Simulation summary

DFT (r2SCAN) run on Ru3Pt2Ag [Cm, no. 8] finished: formation energy per atom = 0.17 eV/atom
hybrid DFT (HSE06) run on Pd2CoNiSb8 [P-1], +1.5% biaxial strain in the (001) plane, other dimensions held finished: calculated Eg = 0.00 eV
PET-OMat-S (machine-learned potential) run on MnPtPdNi5 [P4/mmm] finished: formation energy per atom = -0.06 eV/atom
DFT (r2SCAN) run on KB6 [Pm-3m, no. 221] finished: lattice constant a = 4.211 Å, ρ_calc = 2.312 g/cm3, average nearest-neighbor distance = 1.880 Å; vs observed: a = 4.232 Å (CaB6 type, 300 K, X-ray diffraction), density = 2.29 g/cm³ (CaB6 type, cubic, liquid displacement)